Relaxed structures from a DFT study of an ordered monolayer of the thiol C7H8S (R-SH → RS* + H*, R = benzyl, H* on a surface anion) on bare anatase TiO2(101)

They can include metastable forms, forms that only their symmetry keeps from distorting, and reference structures, such as a clean host or a free molecule. Many lattices were held, and may come from another functional. Learned potentials proposed many of the starting structures, and made any amorphous part.

A slab (14 C, 16 H, 32 O, 2 S and 16 Ti atoms), relaxed in rev-vdW-DF2 with the first 12 atoms held:
80
Lattice="1.8875 5.1237 0 -7.5501 0 0 0 0 36" pbc="T T F"
O -3.777 1.525 1
O -0.002 1.525 1
O -5.664 3.627 1.66
O -1.889 3.627 1.66
Ti -3.776 3.12 1.879
Ti -0.001 3.12 1.879
Ti -3.777 0.345 2.408
Ti -0.002 0.345 2.408
O -3.777 5.083 2.402
O -0.002 5.083 2.402
O -3.776 2.171 3.378
O -0.001 2.171 3.378
O -5.664 5.034 4.481
O -1.885 5.036 4.477
Ti -3.771 1.654 5.334
Ti 0.001 1.651 5.321
O -5.662 2.071 5.394
O -1.884 2.069 5.395
O -3.773 3.566 5.98
O 0.002 3.567 5.986
Ti -5.661 3.929 6.075
Ti -1.885 3.942 6.06
O -3.776 0.629 6.89
O 0.013 0.63 6.888
O -1.894 3.546 8.029
O -5.654 3.547 8.05
Ti 0.005 0.22 8.807
Ti -3.767 0.216 8.851
O -5.656 0.619 8.944
O -1.879 0.613 8.92
O 0.007 2.107 9.519
O -3.772 2.094 9.55
Ti -1.879 2.49 9.616
Ti -5.659 2.463 9.679
O -5.637 4.319 10.427
O -1.872 4.288 10.419
O -5.698 2.13 11.627
O -1.87 2.077 11.557
Ti -5.675 3.953 12.312
Ti -1.852 3.896 12.414
O -3.755 4.347 12.474
O 0.021 4.284 12.485
O -3.743 0.656 13.139
O 0 0.668 13.169
Ti -1.864 1.14 13.169
Ti -5.626 0.999 13.266
O -1.881 2.815 13.937
O -5.545 2.869 14.008
H -5.067 3.355 14.733
S -5.644 0.052 15.535
H -1.279 4.58 15.516
S -1.955 0.063 15.691
H 0.16 1.641 16.012
H -3.542 1.766 16.202
C -6.449 1.366 16.521
H -5.816 2.267 16.473
H -1.889 2.27 16.574
C -2.609 1.445 16.695
H -4.785 4.007 17.759
C -6.686 1.024 17.973
H -0.953 4.11 17.984
C -2.832 1.133 18.157
H 0.812 3.102 18.523
C -4.89 4.844 18.455
H -2.897 3.221 18.673
C -1.047 4.962 18.661
C 0.734 2.077 18.885
C -2.964 2.201 19.049
C -5.094 4.603 19.815
C -1.25 4.741 20.024
C 0.534 1.838 20.243
H -5.151 3.578 20.17
C -3.175 1.983 20.41
H -1.313 3.72 20.393
C -7.1 0.532 20.716
C -3.259 0.685 20.906
H 0.462 2.678 20.937
H -3.265 2.837 21.086
H -7.252 0.334 21.781
H -3.416 0.507 21.973

A slab (14 C, 16 H, 32 O, 2 S and 16 Ti atoms), relaxed in rev-vdW-DF2 with the first 12 atoms held:
80
Lattice="1.8875 5.1237 0 -7.5501 0 0 0 0 36" pbc="T T F"
O -3.777 1.525 1
O -0.002 1.525 1
O -5.664 3.627 1.66
O -1.889 3.627 1.66
Ti -3.776 3.12 1.879
Ti -0.001 3.12 1.879
Ti -3.777 0.345 2.408
Ti -0.002 0.345 2.408
O -3.777 5.083 2.402
O -0.002 5.083 2.402
O -3.776 2.171 3.378
O -0.001 2.171 3.378
O -5.664 5.033 4.481
O -1.885 5.035 4.476
Ti 0.002 1.649 5.322
Ti -3.771 1.652 5.333
O -5.662 2.069 5.394
O -1.884 2.067 5.395
O -3.773 3.564 5.978
O 0.003 3.565 5.986
Ti -5.661 3.928 6.074
Ti -1.885 3.94 6.059
O -3.776 0.628 6.889
O 0.013 0.628 6.888
O -1.895 3.543 8.026
O -5.652 3.544 8.05
Ti -3.768 0.213 8.848
Ti 0.006 0.218 8.809
O -5.657 0.616 8.944
O -1.879 0.609 8.919
O 0.008 2.105 9.514
O -3.772 2.09 9.553
Ti -1.88 2.485 9.616
Ti -5.661 2.462 9.677
O -5.639 4.316 10.43
O -1.874 4.285 10.414
O -5.706 2.127 11.627
O -1.859 2.072 11.552
Ti -5.675 3.949 12.319
Ti -1.851 3.896 12.407
O -3.759 4.342 12.474
O 0.023 4.284 12.485
O -3.745 0.662 13.117
O -0.001 0.659 13.18
Ti -1.869 1.137 13.167
Ti -5.634 1.001 13.256
O -1.88 2.819 13.921
O -5.553 2.856 14.019
H -5.043 3.323 14.735
S -3.694 5.11 15.497
H -1.408 4.816 15.62
S -2.005 0.165 15.746
H -2.072 2.532 16.143
H 0.163 1.235 16.487
H -3.613 1.735 16.518
H -5.888 2.165 16.531
C -6.307 1.159 16.7
C -2.524 1.684 16.675
H -4.23 3.737 17.752
H -0.777 3.335 17.895
C -6.087 0.735 18.13
C -2.169 1.704 18.134
C -4.158 4.516 18.515
C -1.265 2.661 18.606
H -3.508 0.111 18.717
H -5.967 2.762 18.835
C -2.774 0.843 19.057
C -5.944 1.71 19.12
C -3.987 4.163 19.853
C -0.98 2.763 19.966
H -3.915 3.112 20.124
H -0.265 3.511 20.308
C -2.477 0.938 20.418
C -5.797 1.363 20.462
C -5.763 0.023 20.835
C -1.58 1.9 20.878
H -2.978 0.273 21.124
H -5.704 2.149 21.216
H -1.346 1.973 21.944
H -3.742 4.864 21.883

A slab (14 C, 16 H, 32 O, 2 S and 16 Ti atoms), relaxed in rev-vdW-DF2 with the first 12 atoms held:
80
Lattice="1.8875 5.1237 0 -7.5501 0 0 0 0 36" pbc="T T F"
O -3.777 1.525 1
O -0.002 1.525 1
O -5.664 3.627 1.66
O -1.889 3.627 1.66
Ti -3.776 3.12 1.879
Ti -0.001 3.12 1.879
Ti -3.777 0.345 2.408
Ti -0.002 0.345 2.408
O -3.777 5.083 2.402
O -0.002 5.083 2.402
O -3.776 2.171 3.378
O -0.001 2.171 3.378
O -5.659 5.034 4.484
O -1.884 5.034 4.484
Ti -3.771 1.647 5.318
Ti 0.004 1.647 5.318
O -5.659 2.069 5.396
O -1.884 2.069 5.396
O -3.77 3.565 5.987
O 0.005 3.565 5.986
Ti -5.658 3.925 6.087
Ti -1.883 3.924 6.088
O -3.774 0.637 6.891
O 0 0.637 6.891
O -5.649 3.559 8.053
O -1.874 3.558 8.053
Ti -3.767 0.233 8.805
Ti 0.008 0.231 8.804
O -5.657 0.629 8.941
O -1.882 0.629 8.942
O -3.765 2.111 9.546
O 0.01 2.112 9.548
Ti -5.655 2.467 9.7
Ti -1.879 2.468 9.699
O -5.678 4.334 10.427
O -1.904 4.335 10.426
O -5.628 2.155 11.623
O -1.855 2.156 11.622
Ti -5.669 3.964 12.302
Ti -1.894 3.964 12.302
O -3.791 4.33 12.512
O -0.016 4.33 12.511
O -3.785 0.698 13.081
O -0.01 0.698 13.081
Ti -5.693 1.02 13.313
Ti -1.919 1.02 13.312
O -5.733 2.888 14.016
O -1.957 2.888 14.015
H -6.151 3.375 14.774
H -2.374 3.375 14.775
S -5.66 0.079 15.522
S -1.887 0.079 15.521
H -3.929 1.537 16.314
H -0.152 1.53 16.315
H -5.525 2.287 16.507
H -1.746 2.286 16.507
C -4.963 1.348 16.646
C -1.187 1.345 16.646
H 0.664 3.947 17.824
H -3.109 3.951 17.827
C -4.991 0.963 18.105
C -1.218 0.959 18.105
C -3.095 4.767 18.555
C 0.677 4.763 18.553
H -5 3.024 18.722
H -1.227 3.019 18.723
C -4.99 1.988 19.057
C -1.218 1.982 19.058
C -3.087 4.484 19.922
C 0.684 4.478 19.919
H -3.088 3.448 20.249
H 0.681 3.441 20.246
C -4.977 1.707 20.422
C -1.206 1.7 20.423
C -4.971 0.386 20.862
C -1.201 0.379 20.861
H -4.981 2.528 21.144
H -1.21 2.521 21.145
H -1.202 0.147 21.929
H -4.97 0.155 21.931

A slab (14 C, 16 H, 32 O, 2 S and 16 Ti atoms), relaxed in rev-vdW-DF2 with the first 12 atoms held:
80
Lattice="1.8875 5.1237 0 -7.5501 0 0 0 0 36" pbc="T T F"
O -3.777 1.525 1
O -0.002 1.525 1
O -5.664 3.627 1.66
O -1.889 3.627 1.66
Ti -3.776 3.12 1.879
Ti -0.001 3.12 1.879
Ti -3.777 0.345 2.408
Ti -0.002 0.345 2.408
O -3.777 5.083 2.402
O -0.002 5.083 2.402
O -3.776 2.171 3.378
O -0.001 2.171 3.378
O -5.66 5.035 4.469
O -1.887 5.031 4.484
Ti -3.773 1.642 5.324
Ti 0.001 1.662 5.337
O -5.659 2.065 5.393
O -1.889 2.069 5.394
O -3.774 3.567 5.981
O 0.002 3.562 5.978
Ti -5.657 3.947 6.033
Ti -1.89 3.927 6.084
O -3.764 0.623 6.893
O -0.013 0.623 6.885
O -5.661 3.539 8.011
O -1.881 3.531 8.055
Ti -3.776 0.187 8.819
Ti 0.001 0.215 8.856
O -5.659 0.601 8.905
O -1.891 0.593 8.96
O -3.771 2.089 9.534
O 0 2.085 9.521
Ti -5.652 2.492 9.557
Ti -1.893 2.439 9.705
O -5.66 4.264 10.415
O -1.911 4.293 10.439
O -5.674 2.037 11.515
O -1.857 2.082 11.641
Ti -1.905 3.88 12.334
Ti -5.66 3.886 12.442
O -3.786 4.256 12.443
O -0.013 4.297 12.46
Ti -5.681 1.107 13.037
O -3.823 0.57 13.286
O 0.027 0.584 13.252
Ti -1.932 0.937 13.36
O -5.663 2.728 13.911
O -1.935 2.825 14.004
H -2.339 3.045 14.896
S -1.881 0.305 15.619
H -4.53 3.614 15.598
H -0.361 2.206 15.728
H -7.087 0.653 16.022
C -0.435 1.248 16.267
S -3.604 3.586 16.595
H -3.988 1.224 16.967
H -5.452 2.218 17.241
C -4.371 2.138 17.445
H -0.587 3.623 17.575
C -0.52 1.474 17.748
C -0.566 2.773 18.264
H 1.414 4.505 18.253
C -0.5 0.4 18.644
C -4.144 2.086 18.936
H -2.127 5.063 18.912
H -4.178 4.209 19.304
C -4.04 0.83 19.542
C -0.553 2.987 19.643
C -4.142 3.219 19.755
C -0.507 0.615 20.021
H -0.552 4.004 20.025
C -0.524 1.913 20.528
H 1.402 4.886 20.701
C -3.981 0.707 20.931
C -4.104 3.098 21.144
H -2.01 4.84 21.382
H -0.517 2.085 21.607
C -4.031 1.84 21.741
H -4.13 3.999 21.762
H -3.999 1.743 22.829

A slab (14 C, 16 H, 48 O, 2 S and 24 Ti atoms), relaxed in rev-vdW-DF2 with the first 18 atoms held:
104
Lattice="-9.4376 5.1237 0 -1.8875 -5.1237 0 0 0 36" pbc="T T F"
O -1.889 -3.598 1
O -7.552 1.525 1
O -3.777 1.525 1
O -7.552 -1.496 1.66
O -3.777 -1.496 1.66
O -9.44 3.627 1.66
Ti -5.664 -2.004 1.879
Ti -1.889 -2.004 1.879
Ti -7.551 3.12 1.879
Ti -1.89 -4.779 2.408
O -9.439 -0.04 2.402
O -5.664 -0.04 2.402
O -1.889 -0.04 2.402
Ti -7.552 0.345 2.408
Ti -3.777 0.345 2.408
O -5.664 -2.953 3.378
O -1.889 -2.953 3.378
O -7.552 2.171 3.378
O -7.551 -0.092 4.479
O -3.774 -0.089 4.47
O -9.439 5.03 4.481
Ti -1.889 -3.48 5.321
Ti -7.549 1.648 5.335
Ti -3.775 1.661 5.339
O -3.772 -3.056 5.391
O -9.439 2.064 5.397
O -5.663 2.066 5.395
O -5.662 -1.56 5.981
O -1.886 -1.56 5.981
Ti -3.769 -1.175 6.037
O -7.551 3.562 5.979
Ti -7.553 -1.185 6.059
Ti -9.438 3.924 6.075
O -1.878 -4.502 6.89
O -7.551 0.621 6.894
O -3.77 0.622 6.884
O -7.564 -1.595 8.031
O -3.77 -1.584 8.015
O -9.428 3.53 8.049
Ti -1.883 -4.922 8.81
Ti -7.54 0.197 8.854
Ti -3.765 0.211 8.861
O -9.432 0.603 8.945
O -5.659 0.592 8.927
O -1.876 0.595 8.922
O -5.655 -3.034 9.494
O -1.885 -3.032 9.52
Ti -3.763 -2.626 9.57
O -7.546 2.073 9.572
Ti -5.658 2.472 9.619
Ti -9.437 2.443 9.678
O -7.539 -0.863 10.421
O -3.755 -0.857 10.424
O -9.412 4.295 10.429
O -3.814 -3.086 11.527
O -5.591 2.037 11.571
O -9.495 2.094 11.622
Ti -9.448 3.919 12.314
Ti -7.497 -1.261 12.42
Ti -3.769 -1.254 12.473
O -1.88 -0.877 12.471
O -9.414 -0.814 12.453
O -5.634 -0.847 12.471
Ti -3.77 -4.02 13.052
O -1.91 -4.506 13.173
O -7.516 0.627 13.163
Ti -9.396 0.954 13.248
Ti -5.624 1.104 13.19
O -3.743 0.573 13.302
O -3.747 -2.409 13.932
O -5.652 2.789 13.937
O -9.313 2.832 13.994
H -8.783 3.251 14.723
H -1.24 -0.443 15.206
S -9.504 0.072 15.527
H -1.618 -3.209 15.594
H -7.195 0.126 15.718
S -5.819 0.066 15.684
H -3.236 -1.446 16.26
C -1.438 -0.256 16.267
H -5.639 2.407 16.3
C -10.693 1.212 16.359
C -2.547 -0.851 16.866
C -5.568 1.465 16.862
C -2.418 -4.61 17.012
H -10.123 1.789 17.102
H -4.533 1.342 17.22
H -7.342 3.385 17.568
C -6.573 1.408 17.982
C -2.762 -0.694 18.24
C -7.426 2.497 18.203
C -2.646 -4.464 18.387
H -6.055 -0.594 18.617
H -3.622 -1.171 18.716
C -6.697 0.273 18.798
H -1.944 -3.871 18.981
C -1.863 0.059 18.998
C -8.382 2.456 19.222
H -9.041 3.315 19.375
C -7.654 0.227 19.81
C -8.499 1.321 20.026
H -2.019 0.176 20.074
H -7.75 -0.67 20.426
H -9.25 1.284 20.82

A slab (14 C, 16 H, 48 O, 2 S and 24 Ti atoms), relaxed in rev-vdW-DF2 with the first 18 atoms held:
104
Lattice="-5.6626 -5.1237 0 5.6626 -5.1237 0 0 0 36" pbc="T T F"
O -0.002 -8.722 1
O -1.889 -3.598 1
O 1.886 -3.598 1
O -1.889 -6.62 1.66
O 1.886 -6.62 1.66
O -0.002 -1.496 1.66
Ti -0.001 -7.128 1.879
Ti -1.889 -2.004 1.879
Ti 1.886 -2.004 1.879
Ti -0.002 -9.903 2.408
O -3.777 -5.164 2.402
O -0.002 -5.164 2.402
O 3.773 -5.164 2.402
Ti -1.89 -4.779 2.408
Ti 1.885 -4.779 2.408
O -0.001 -8.077 3.378
O -1.889 -2.953 3.378
O 1.886 -2.953 3.378
O -1.889 -5.208 4.468
O 1.887 -5.212 4.475
O -0.003 -0.089 4.475
Ti -0.002 -8.592 5.337
Ti -1.889 -3.456 5.338
Ti 1.886 -3.466 5.336
O -1.89 -8.176 5.393
O 1.885 -8.176 5.393
O -0.001 -3.051 5.393
O -3.776 -6.678 5.975
O -0.002 -6.679 5.973
O 3.773 -6.679 5.978
Ti -1.89 -6.292 6.03
Ti 1.882 -6.3 6.049
Ti 0 -1.176 6.052
O 0 -9.627 6.889
O -1.888 -4.497 6.884
O 1.881 -4.503 6.888
O -1.889 -6.707 8.006
O 1.888 -6.719 8.027
O -0.005 -1.595 8.031
Ti -0.001 -10.057 8.859
Ti -1.889 -4.91 8.86
Ti 1.885 -4.931 8.854
O -3.779 -4.534 8.929
O -0.001 -4.535 8.933
O 3.772 -4.533 8.918
O -0.003 -8.163 9.51
Ti -1.89 -7.758 9.546
O -1.889 -3.044 9.53
O 1.885 -3.04 9.509
Ti 1.879 -7.771 9.606
Ti 0.003 -2.647 9.613
O -1.893 -5.992 10.417
O 1.887 -5.994 10.428
O -0.006 -0.867 10.433
O -1.893 -8.219 11.499
O 1.877 -8.24 11.563
O 0.011 -3.109 11.57
Ti -1.891 -6.37 12.446
Ti 1.88 -6.408 12.437
O -3.782 -5.99 12.474
O -0.003 -5.987 12.464
O 3.769 -6.02 12.476
Ti -0.004 -1.28 12.454
Ti 3.77 -4.037 13.007
O -1.89 -4.538 13.236
Ti -3.785 -4.059 13.151
Ti 0.008 -4.052 13.158
O -0.032 -9.676 13.255
O 1.908 -4.553 13.254
O -1.886 -7.55 13.906
O 1.836 -7.512 13.943
O 0.02 -2.387 13.961
H 0.612 -6.278 15.169
H 3.607 -5.878 15.349
H 0.904 -0.922 15.454
H -0.124 -8.759 15.682
S 0.02 -5.165 15.688
H 2.121 -3.931 15.74
S -3.852 -5.074 15.75
H -0.87 -2.697 16.234
C 0.669 -8.945 16.424
H 1.299 -8.04 16.442
C 3.359 -6.237 16.354
C 1.552 -4.494 16.495
C -1.636 -2.229 16.855
C 2.347 -5.615 17.096
H 1.185 -3.79 17.258
H -1.196 -7.445 17.567
C 0.087 -9.171 17.799
C -1.97 -2.74 18.111
C -0.875 -8.248 18.24
H -4.433 -5.8 18.324
C 2.035 -6.12 18.367
H -1.466 -3.632 18.494
C -5.175 -5.069 18.661
C 2.702 -7.236 18.871
H 1.243 -5.645 18.955
C -1.406 -8.335 19.526
H -2.148 -7.607 19.861
H 2.431 -7.629 19.854
C 5.611 -5.163 19.947
C 4.67 -4.233 20.387
H 0.263 -0.852 20.607
H 4.247 -4.31 21.391

A slab (14 C, 16 H, 48 O, 2 S and 24 Ti atoms), relaxed in rev-vdW-DF2 with the first 18 atoms held:
104
Lattice="-9.4376 5.1237 0 -1.8875 -5.1237 0 0 0 36" pbc="T T F"
O -1.889 -3.598 1
O -7.552 1.525 1
O -3.777 1.525 1
O -7.552 -1.496 1.66
O -3.777 -1.496 1.66
O -9.44 3.627 1.66
Ti -5.664 -2.004 1.879
Ti -1.889 -2.004 1.879
Ti -7.551 3.12 1.879
Ti -1.89 -4.779 2.408
O -9.439 -0.04 2.402
O -5.664 -0.04 2.402
O -1.889 -0.04 2.402
Ti -7.552 0.345 2.408
Ti -3.777 0.345 2.408
O -5.664 -2.953 3.378
O -1.889 -2.953 3.378
O -7.552 2.171 3.378
O -7.553 -0.094 4.488
O -3.776 -0.088 4.469
O -9.438 5.031 4.483
Ti -1.887 -3.485 5.32
Ti -7.551 1.641 5.321
Ti -3.775 1.663 5.338
O -3.772 -3.056 5.391
O -9.436 2.063 5.397
O -5.666 2.067 5.399
O -5.665 -1.561 5.982
O -1.886 -1.558 5.981
Ti -3.769 -1.177 6.032
O -7.55 3.562 5.986
Ti -7.558 -1.2 6.089
Ti -9.439 3.921 6.087
O -1.871 -4.498 6.891
O -7.548 0.627 6.899
O -3.778 0.627 6.884
O -3.783 -1.577 8.006
O -7.559 -1.583 8.065
O -9.426 3.537 8.052
Ti -1.878 -4.928 8.81
Ti -7.544 0.203 8.816
Ti -3.772 0.225 8.854
O -5.663 0.616 8.947
O -1.878 0.6 8.911
O -9.425 0.603 8.961
O -5.661 -3.037 9.533
O -1.88 -3.022 9.502
Ti -3.759 -2.629 9.546
O -7.546 2.092 9.579
Ti -9.438 2.442 9.712
Ti -5.668 2.449 9.717
O -3.774 -0.85 10.408
O -7.508 -0.817 10.445
O -9.407 4.304 10.432
O -3.766 -3.068 11.496
O -9.495 2.104 11.635
O -5.659 2.121 11.661
Ti -7.534 -1.201 12.326
Ti -9.438 3.915 12.321
Ti -3.738 -1.24 12.432
O -1.87 -0.874 12.438
O -9.412 -0.813 12.47
O -5.635 -0.793 12.509
Ti -3.748 -4.005 13.015
O -1.908 -4.51 13.188
O -3.71 0.597 13.214
O -7.543 0.654 13.199
Ti -9.4 0.969 13.34
Ti -5.615 0.968 13.375
O -3.753 -2.393 13.894
O -9.349 2.861 14.022
O -5.575 2.859 14.043
H -7.029 -1.845 14.829
H -8.84 3.294 14.758
H -2.033 -3.539 15.448
S -9.523 0.121 15.57
S -5.61 0.1 15.578
H -7.057 1.983 16.069
C -1.537 -4.094 16.256
H -2.229 -4.875 16.613
H -2.408 -1.554 16.564
C -6.416 1.319 16.672
H -3.637 1.211 16.913
H -7.092 0.734 17.315
C -1.202 -3.151 17.38
C -1.766 -1.867 17.395
C -5.477 2.141 17.531
C -4.091 1.964 17.564
H -7.135 3.265 18.342
H -4.097 -2.521 18.41
C -5.18 -2.378 18.404
C -6.05 3.12 18.361
C -1.544 -1.005 18.474
H -2.008 -0.015 18.485
H -9.392 0.576 18.452
C -9.839 1.574 18.461
C -5.755 -1.407 19.223
C -7.141 -1.225 19.2
C -0.739 -1.408 19.541
C -9.604 2.439 19.529
H -7.602 -0.468 19.842
H -5.127 -0.788 19.868
H -0.558 -0.729 20.377
H -8.972 2.117 20.361

A slab (7 C, 8 H, 32 O, 1 S and 16 Ti atoms), relaxed in rev-vdW-DF2 with the first 12 atoms held:
64
Lattice="1.8875 5.1237 0 -7.5501 0 0 0 0 36" pbc="T T F"
O -3.777 1.525 1
O -0.002 1.525 1
O -5.664 3.627 1.66
O -1.889 3.627 1.66
Ti -3.776 3.12 1.879
Ti -0.001 3.12 1.879
Ti -3.777 0.345 2.408
Ti -0.002 0.345 2.408
O -3.777 5.083 2.402
O -0.002 5.083 2.402
O -3.776 2.171 3.378
O -0.001 2.171 3.378
O -5.661 5.033 4.478
O -1.885 5.036 4.472
Ti -3.773 1.663 5.337
Ti 0.004 1.652 5.338
O -5.661 2.068 5.395
O -1.885 2.07 5.392
O -3.773 3.566 5.978
O 0.003 3.566 5.983
Ti -1.883 3.95 6.035
Ti -5.662 3.946 6.056
O -3.775 0.621 6.888
O 0.004 0.618 6.892
O -5.655 3.524 8.036
O -1.888 3.53 8.014
Ti -3.776 0.207 8.856
Ti 0.005 0.184 8.862
O -5.66 0.584 8.938
O -1.884 0.59 8.918
O -3.772 2.076 9.53
O 0.004 2.079 9.519
Ti -5.664 2.474 9.623
Ti -1.879 2.481 9.561
O -5.669 4.253 10.437
O -1.88 4.25 10.421
O -1.87 2.014 11.525
O -5.667 2.008 11.579
Ti -1.884 3.882 12.435
Ti -5.659 3.844 12.465
O -3.776 4.27 12.455
O 0.004 4.254 12.47
Ti -1.881 1.098 13.056
Ti -5.683 1.066 13.174
O -3.755 0.57 13.28
O -0.017 0.572 13.307
O -1.915 2.727 13.915
O -5.657 2.737 13.955
H -2.983 3.935 15.263
S -5.356 0.019 15.677
H -5.552 3.908 15.776
H -0.09 4.991 16.022
C -5.003 4.537 16.49
C -1.522 0.662 16.627
H -3.36 1.765 16.816
C -0.165 0.579 16.963
C -2.303 1.724 17.09
H -4.68 3.91 17.339
C 0.396 1.58 17.77
C -1.733 2.719 17.884
H -6.096 1.522 18.043
C -0.38 2.646 18.224
H -2.336 3.56 18.236
H 0.071 3.425 18.844

A slab (7 C, 8 H, 32 O, 1 S and 16 Ti atoms), relaxed in rev-vdW-DF2 with the first 12 atoms held:
64
Lattice="1.8875 5.1237 0 -7.5501 0 0 0 0 36" pbc="T T F"
O -3.777 1.525 1
O -0.002 1.525 1
O -5.664 3.627 1.66
O -1.889 3.627 1.66
Ti -3.776 3.12 1.879
Ti -0.001 3.12 1.879
Ti -3.777 0.345 2.408
Ti -0.002 0.345 2.408
O -3.777 5.083 2.402
O -0.002 5.083 2.402
O -3.776 2.171 3.378
O -0.001 2.171 3.378
O -5.661 5.032 4.477
O -1.886 5.034 4.47
Ti 0.003 1.649 5.337
Ti -3.773 1.66 5.341
O -5.662 2.065 5.395
O -1.885 2.066 5.392
O -3.773 3.563 5.977
O 0.002 3.565 5.976
Ti -1.883 3.949 6.032
Ti -5.662 3.941 6.053
O -3.775 0.616 6.886
O 0.004 0.614 6.892
O -5.661 3.516 8.029
O -1.883 3.525 8.011
Ti -3.771 0.193 8.863
Ti 0.005 0.176 8.857
O -5.661 0.571 8.934
O -1.882 0.579 8.919
O -3.773 2.071 9.51
O 0.004 2.068 9.52
Ti -5.663 2.46 9.613
Ti -1.88 2.477 9.557
O -5.663 4.237 10.432
O -1.878 4.24 10.424
O -1.897 2.002 11.516
O -5.65 1.99 11.567
Ti -5.653 3.824 12.441
Ti -1.885 3.838 12.464
O -3.768 4.235 12.476
O 0.005 4.211 12.476
Ti -1.881 1.06 13.03
O -0.012 0.561 13.231
Ti -5.647 1.045 13.162
O -3.752 0.544 13.264
O -1.882 2.671 13.922
O -5.642 2.719 13.951
H -4.657 4.09 15.307
H 0.437 4.523 15.304
H 0.037 1.669 15.507
S -5.768 0.011 15.71
C -7.115 1.095 16.355
C 0.303 4.703 16.376
H -1.474 3.492 16.465
H -6.601 1.799 17.025
C -0.764 4.095 17.035
C -0.659 0.366 17.079
C -0.915 4.254 18.415
C -0.811 0.506 18.464
H -1.757 3.783 18.927
H -0.095 1.117 19.021
C 0.012 5.016 19.128
H -1.984 0.017 20.208

A slab (7 C, 8 H, 32 O, 1 S and 16 Ti atoms), relaxed in rev-vdW-DF2 with the first 12 atoms held:
64
Lattice="1.8875 5.1237 0 -7.5501 0 0 0 0 36" pbc="T T F"
O -3.777 1.525 1
O -0.002 1.525 1
O -5.664 3.627 1.66
O -1.889 3.627 1.66
Ti -3.776 3.12 1.879
Ti -0.001 3.12 1.879
Ti -3.777 0.345 2.408
Ti -0.002 0.345 2.408
O -3.777 5.083 2.402
O -0.002 5.083 2.402
O -3.776 2.171 3.378
O -0.001 2.171 3.378
O -5.66 5.033 4.486
O -1.885 5.036 4.474
Ti 0.006 1.635 5.33
Ti -3.778 1.671 5.324
O -5.661 2.068 5.398
O -1.885 2.069 5.392
O -3.771 3.564 5.976
O 0.003 3.568 5.988
Ti -1.878 3.939 6.033
Ti -5.666 3.935 6.098
O -3.781 0.628 6.887
O 0.003 0.628 6.896
O -1.892 3.544 8.023
O -5.642 3.539 8.05
Ti -3.79 0.255 8.81
Ti 0.007 0.172 8.851
O -1.887 0.616 8.917
O -5.662 0.6 8.957
O 0.003 2.101 9.523
O -3.769 2.087 9.558
Ti -1.864 2.481 9.558
Ti -5.674 2.463 9.738
O -5.699 4.292 10.442
O -1.886 4.288 10.413
O -5.68 2.075 11.621
O -1.823 2.091 11.576
Ti -1.967 4.041 12.315
Ti -5.686 3.846 12.446
O -3.811 4.345 12.414
O -0.016 4.369 12.454
Ti -1.872 1.106 13.064
O -3.769 0.636 13.248
O -0.049 0.641 13.391
Ti -5.731 1.07 13.45
O -5.719 2.826 13.979
O -2.008 2.844 13.958
H -2.504 3.297 14.71
S -3.447 5.097 15.562
H -5.571 3.953 15.78
H -0.124 4.984 15.997
C -5.009 4.645 16.422
C -1.569 0.699 16.551
C -0.198 0.685 16.846
H -3.457 1.712 16.785
C -2.389 1.732 17.019
H -4.677 4.08 17.311
C 0.339 1.735 17.605
H -6.14 1.735 17.83
C -1.841 2.768 17.777
C -0.474 2.768 18.067
H -2.473 3.583 18.138
H -0.042 3.581 18.656
